Task: estimate the r2SCAN result for Ti substituting for Cu at the (101)[010] symmetric tilt grain boundary in θ-CuAl₂ (segregant areal density 1.08 nm^-2) (remark: not checked against measurements; a lower structure of the clean boundary exists).
Answer: segregation energy relative to the equivalent site in bulk CuAl₂ (negative if bound), most stable site -0.43 eV